Simulation summary

r2SCAN meta-GGA predicts that ordered Hf₁.₅Zr₁.₅O₅Se (#7) has a shear modulus of elasticity of 95 GPa and an E-modulus of 240 GPa. r2SCAN meta-GGA gives TiTc2Si (Fm-3m) a shear modulus of elasticity of 93 GPa and an E-modulus of 248 GPa. DFT-LDA predicts that Al₃Ni₄Ge (#229) has a shear modulus of elasticity of 71 GPa and an E-modulus of 190 GPa. r2SCAN+rVV10 gives LiTi5O4 (P63/mmc) a shear modulus of elasticity of 123 GPa and an E-modulus of 301 GPa. r2SCAN meta-GGA gives Pt₇IrTi₈Ge₈ (#44) a shear modulus of elasticity of 65 GPa and an E-modulus of 173 GPa. r2SCAN meta-GGA gives PdAsP (Pbcn) a shear modulus of elasticity of 52 GPa and an E-modulus of 135 GPa. r2SCAN meta-GGA gives Ti₆Zr₂EuBa₇O₂₄ (#160) a shear modulus of elasticity of 83 GPa and an E-modulus of 207 GPa. r2SCAN+rVV10 gives La₄Si₃ (#220) a shear modulus of elasticity of 32 GPa and an E-modulus of 80 GPa. r2SCAN meta-GGA gives Be₉Cu₄Pd₅ (#123) a shear modulus of elasticity of 69 GPa and an E-modulus of 183 GPa. r2SCAN+rVV10 gives BaHfN2 (P4/nmm) a shear modulus of elasticity of 45 GPa and an E-modulus of 120 GPa. r2SCAN meta-GGA gives Ru₂Ta (#139) a shear modulus of elasticity of 86 GPa and an E-modulus of 232 GPa. r2SCAN meta-GGA gives Al₃RuCo₂ (#164) a shear modulus of elasticity of 134 GPa and an E-modulus of 331 GPa. r2SCAN meta-GGA predicts that Ti₁₆PtMg₁₅O₄₈ (#1) has a shear modulus of elasticity of 82 GPa and an E-modulus of 212 GPa. r2SCAN+U predicts that ordered Sr₀.₂₅Ca₀.₇₅Mn₂O₄ (#6) has a shear modulus of elasticity of 73 GPa and an E-modulus of 186 GPa. r2SCAN meta-GGA predicts that BeCo₂Fe₂As₂ (#87) has a shear modulus of elasticity of 54 GPa and an E-modulus of 140 GPa. r2SCAN meta-GGA predicts that Ti₃ScC₃N (#129) has a shear modulus of elasticity of 187 GPa and an E-modulus of 448 GPa.